Computed values

Compound & Symmetry & Theory & Result \\
\hline
CdTiSiO5 & C2/c & hybrid DFT (HSE06) & calculated smallest direct gap 4.29 eV; calculated band gap including spin-orbit coupling 4.18 eV \\
rhombohedral Sr$_{3}$Cu$_{2}$Al$_{7}$ & R$\bar{3}$m, No. 166 & DFT (r2SCAN) & Cu 3d electron count per atom (filled states) 9.7; normalized first moment of the occupied Cu 3d projected density of states about E$_{F}$ -3.48 eV; Al 3p electron count per atom (filled states) 2.6; normalized first moment of the occupied Al 3p projected density of states about E$_{F}$ -2.66 eV \\
Sc2Hf3Fe2 & C2/m & DFT (r2SCAN) & volume per atom 19.3 Å³/atom \\
hexagonal Am$_{4}$OBr$_{6}$ & P6$_{3}$mc, No. 186 & r2SCAN+rVV10 & total magnetic moment per atom 2.55 μB/atom \\
Ag2Mn2GeS6 & C2/m & DFT (r2SCAN) & V$_{zz}$(Ag) -14.5 ×10²¹ V/m²; asymmetry parameter η of the Ag EFG tensor 0.26; V$_{zz}$(Mn) 1.97 ×10²¹ V/m²; asymmetry parameter η of the Mn EFG tensor 0.23; size of the Mn NMR quadrupolar coupling C$_{Q}$ 15.7 MHz; maximum manganese nuclear quadrupole resonance (NQR) frequency 4.67 MHz \\
monoclinic zinc metaarsenite (ZnAs$_{2}$O$_{4}$) & P2$_{1}$/c, No. 14 & hybrid DFT (HSE06) & calculated smallest direct gap 5.00 eV; calculated band gap including spin-orbit coupling 4.83 eV \\
hexagonal Y$_{3}$Rh$_{2}$IrIn$_{3}$ & P$\bar{6}$2m, No. 189 & DFT (r2SCAN) & reflectivity at 450 nm 53 %; reflectivity at 550 nm 47 %; reflectivity at 633 nm 45 %; reflectivity at 650 nm 46 % \\
hexagonal Sc$_{6}$OsTe$_{2}$ & P$\bar{6}$2m, No. 189 & DFT (r2SCAN) & DOS at E$_{F}$ 0.85 per eV per atom \\